{"formula": "Ti4CN3", "sg": "P4/mmm", "case": "boron substituting for nitrogen (BN) (site 2 of 2), 1 out of 12", "xc": "PBE", "lattice parameter a [Å]": 3.028, "lattice parameter c [Å]": 8.566, "doped-site bond distance d_avg, averaged over the 6 nearest neighbours [Å]": 2.155, "change in average atomic volume [%]": 1.036}
{"formula": "Ti2PtNiSi2", "sg": "Pmc21", "xc": "LDA", "remark": "doubtful: it includes the strain energy of another functional's geometry", "heat of formation [eV atom⁻¹]": -0.99}